| crystal | space group | functional | ρ [g/cm3] | ⟨dNN⟩ [angstrom] | unit cell dimension a [angstrom] | average distance from the Ni site to its 8 nearest neighbors [angstrom] |
|---|---|---|---|---|---|---|
| GaNi2Zn | No. 225 | DFT (r2SCAN) | 8.934 | 2.479 | 5.726 | 2.479 |